Compound	Symmetry	Case	Functional	Remark	n_defect for a 10% reduction in κL at 300 K [per cm³]	n_defect for a 50% reduction in κL at 300 K [per cm³]
3C-SiC	F-43m	Ga on C's site, charge -1, no free-carrier scattering	HSE06 (partly with r2SCAN force constants) + T-matrix and Boltzmann transport	the same calculation in r2SCAN missed its lab check on dopants that give free carriers; the defect's scattering is probably a little low; may not be converged in the phonon mesh	1.9e+18	4.8e+19
diamond (C)	-	substitutional H atom, neutral defect with 1 unpaired electron, hydrogen relaxed off-center	PBEsol (partly with r2SCAN force constants) + T-matrix and Boltzmann transport	the same calculation in r2SCAN missed its lab check; leaves out scattering by the defect's spin or reorientation; from a small supercell, whose images affect the defect strongly	1.4e+18	1.8e+19